| formula | system | functional | remark | result |
|---|---|---|---|---|
| surface reaction CH(ad) → C(ad) + H(ad) on Rh(211) with coadsorbed carbon at 5.6 atoms/nm² | surface cell area 1.07 nm² | r2SCAN+rVV10//rev-vdW-DF2 | the same calculation in rev-vdW-DF2 missed its lab check on clean surfaces' barriers; the layer rearranges into a lower form than its reference; the layer has a lower arrangement that the search missed; the surface itself rearranges; counts from the reactant's rearranged layer; the slab's lower magnetic state isn't used | activation energy from the adsorbed reactant 1.20 eV; ETS − E(separately adsorbed products) 0.92 eV |
| reaction Si₂Cl₆* → SiCl₂SiCl₃* + Cl* on Si-terminated PtSi(011) (axes b < a < c) precovered with 5.1 F per nm² | surface cell area 1.58 nm² | rev-vdW-DF2 | this method missed its lab check on clean surfaces' barriers; the layer rearranges into a higher form than its reference, and a lower one may exist | activation energy from the adsorbed reactant 2.81 eV; saddle-point energy with respect to the gaseous reactant 2.40 eV; change in transition-state energy from the clean surface, with both energies relative to the gas 2.49 eV |
| HCl_ads → Cl_ads + H_ads on RuAl(110), Al/Ru-terminated | - | RPBE//rev-vdW-DF2 | the saddle is mainly another motion than the bond's breaking | activation energy from the adsorbed reactant 0.02 eV; saddle-point energy with respect to the gaseous reactant 0.03 eV |
| dissociation of adsorbed NiI₂ into adsorbed NiI and I on Ni/Si-terminated NiSi(010) (b < a < c setting) | - | rev-vdW-DF2 | this method missed its lab check | activation energy from the adsorbed reactant 0.18 eV |